Computed values

Crystal	Symmetry	Case	Method	Remark	Result
CsLi2Sb	Cmcm	-	r2SCAN+rVV10	-	formation energy per atom -0.7 eV atom⁻¹
ThOs2P2	P3221	-	r2SCAN meta-GGA	-	formation energy per atom -0.9 eV atom⁻¹
Nb4Co5Sb5	I-4	-	r2SCAN+rVV10	-	volume 18 A^3/atom
Sr3Sn2O7	Cmc21	(001) surface	r2SCAN meta-GGA	-	specific surface energy 0.8 J m-2
FeCo47Si23B	P1	-	r2SCAN meta-GGA	-	formation energy per atom -0.3 eV atom⁻¹
HgBeF4	I41/a	-	HSE06 hybrid DFT	-	calculated bandgap energy 4.7 eV
strontium nickelate (SrNiO3)	Pbca	-	r2SCAN+U	-	crystal elongation from the Wulff construction 2.5; flatness of the minimum-surface-energy crystal shape 1.02; area fraction of the dominant facet family in the Wulff shape 47 %; mean surface energy of the equilibrium morphology 0.96 J m-2; E_f of a 5 nm nanoparticle -1.767 eV atom⁻¹; sphericity of the equilibrium crystal shape 0.84
HgZnSn2P4	I-4	(101) surface	r2SCAN meta-GGA	may be polar	specific surface energy 0.8 J m-2
Na3LiGa3Ge3O12(OH)	R3c	-	derived from HSE06, and from the study of self-trapping (r2SCAN, with the carrier's self-interaction removed), with any spin-orbit correction	-	calculated conduction band minimum relative to the small hole polaron level, with any spin-orbit correction to E_g 2.00 eV
L10 PdHg(1 1 0) surface	-	-	r2SCAN meta-GGA	-	E_vac − E_F 4.4 eV
V3Ga2C2	P63/mmc	(10-10) surface	r2SCAN meta-GGA	-	specific surface energy 1.7 J m-2
Re23OsAl24Si24	Amm2	compare: mixture	DFT-LDA	-	volume V calculated within the local density approximation (LDA) 13.16 A^3/atom; E_form calculated within the LDA -0.480 eV atom⁻¹
Pd3PtSb4	C2/m	-	OFR2	-	magnetic moment 0.0 μB/atom
HfPtSn(1 0 0) surface	F-43m	-	r2SCAN+rVV10	-	specific surface energy 2.3 J m-2
CdSc4Hf(AsO4)6(0 0 1) surface	C2	-	r2SCAN meta-GGA	-	specific surface energy 1.9 J m-2
TiV2O7	Pa-3	-	derived from HSE06, and from the study of self-trapping (r2SCAN, with the carrier's self-interaction removed), with any spin-orbit correction	-	calculated conduction band minimum relative to the small hole polaron level, with any spin-orbit correction to E_g 2.21 eV